First-principles data

Li on Al's site next to O on N's site in wurtzite AlN (P63mc) (charge -1, atom: Li with 3 N at 1.98 to 2.01 Å and 1 O at 2.18 Å, part of the defect) was studied in r2SCAN ΔSCF (remark: such values missed their lab check, which had only other elements), where its Li 1s XPS chemical shift vs. Li on the Al site (q = -2) equals 1.10 eV, its Li 1s initial-state CLS vs. Li_Al (q = -2) equals 1.01 eV and its core-hole screening contribution to the Li 1s binding-energy shift with respect to substitutional Li_Al with charge -2 equals 0.09 eV.

Sn diffusion along the coincidence interface of Cu(111) with N-terminated WC-type TaN(0001) (matched at 4:3 surface cells, rotated by 30°, TaN strained by -0.6% and -0.6%) was studied in r2SCAN meta-GGA (remark: this method missed its lab check; an idealized interface), where its Sn_Cu–V_Cu pair migration barrier along [-101] equals 1.00 eV and its Sn_Cu–V_Cu pair migration barrier along [1-21] equals 1.00 eV.